monoclinic MoW2S4Te2 (space group Cm) / LDA / calculated energy band gap 0.71 eV